Simulation summary

With r2SCAN ΔSCF on r2SCAN+rVV10 geometries, we obtain for a surface Zr atom (bonded to 6 O, and to O of the adsorbate; 1.4 Å below the adsorbate-free surface's top heavy atom; one of 2 alike) beside reacted CF3COOH (split into C2F3O2 (on Zr) and H (on O)) on clean (-111)-oriented monoclinic ZrO2 surface (coverage 0.75 per nm²) (remark: its lab check passed, but had no case like this; its calibration, in a metal, may not carry over; other products may be lower; less sure for a transition metal in a compound) a Zr 3d5/2 BE (vs. E_vac of the adsorbate-free surface, one-point calibration to experiment) of 186.75 eV.